{"formula": "h-BN", "sg": "P63/mmc", "case": "Mg on B's site next to N on B's site, at the measured lattice, charge 0, C1 symmetry", "xc": "PBEsol", "minimum N-N bond distance at the defect site [Å]": 1.318}
{"formula": "hexagonal GaN", "case": "N-Sc pair (N_i–Sc_Ga), charge state +1, Cs symmetry", "xc": "r²SCAN", "nitrogen–nitrogen bond distance in the defect centre [Å]": 1.258, "net μ_spin [μ_B]": 2}
{"formula": "bare InP (110) substrate", "case": "N atom (in N2, which has no bond to the surface; bonded to N; one of 2 alike) of reacted N2O (split into N2 (with no bond to the surface) and O (on P)), adsorbed at a surface density of 0.68 × 10¹⁴ per cm²", "xc": "r2SCAN+rVV10", "remark": "other products may be lower", "length of the N–N bond [Å]": 1.09, "vertical position with respect to the top non-H surface atom prior to adsorption [Å]": 2.7}
{"formula": "rhombohedral perovskite LaAlO3", "case": "N-N pair (N_O–N_O), q = +4, point group C1", "xc": "RPBE at r2SCAN's lattice", "remark": "the structure may be metastable in r2SCAN", "nitrogen–nitrogen bond distance in the defect centre [Å]": 1.133}